Calculated properties

- NbGa3/β-Ga2O3(100) Schottky junction: r2SCAN interfacial energy γ 1.77 J/m2
- Ta5Si3/GaN(000-1) Schottky junction: r2SCAN interfacial energy γ 2.25 J/m2